DFT results

We ran DFT (PBEsol) on lanthanum sesquisulfide (La2S3) (P21/m) and found that its E_onset (α = 10 μm⁻¹) is 2.574 eV, its reflectance R at λ = 589 nm is 27.50 %, its refractive index at 589 nm is 3.194, its extinction coefficient at 589 nm is 0.178, its refractive index at 193 nm is 2.080 and its extinction coefficient at 193 nm is 2.018. In experiments on La2S3 (γ, Th3P4-defect structure, I-43d), the refractive index is 2.8 (at 550 nm).
We ran DFT (r2SCAN) on CoIr2PdSi2Ge2 (P1) (superlattice with a 2 + 2 repeat) and found that its avg. distance from Si to its 6 NNs is 2.421 Å.